Simulation summary

Compound	Symmetry	Functional	Result
GdOBr	P4/nmm	r2SCAN+rVV10	ρ_calc 6.89 g/cm3; energy relative to competing phases -133 meV atom⁻¹; cohesive energy 6.09 eV atom⁻¹
ScOI	P4/nmm	r2SCAN+rVV10	magnetic moment per atom 0.00 Bohr magnetons per atom
SiO2: α-quartz with 2 H added, structure 4410c3	-	PBEsol	energy relative to the starting structure -1.53 eV
Pb impurity in Al at 145 °C	-	LDA	binding energy between a solute atom and a vacancy 0.407 eV; attempt frequency 1.48 THz; base-10 logarithm of the solute diffusivity D in cm²/s -12.22
La2Rh2Pb	P4/mbm, #127	r²SCAN	magnetic moment per atom 0.00 Bohr magnetons per atom
TlY2F7	Pmmn, #59	r²SCAN	self-trapping energy EST of a hole 1.76 eV; hole polaron level above the VBM 3.59 eV
Mo8B4H	P-42m, #111	r²SCAN	E_f -0.28 eV atom⁻¹
Ti5Nb5Ge6	Cm, #8	r²SCAN	E_f -0.63 eV atom⁻¹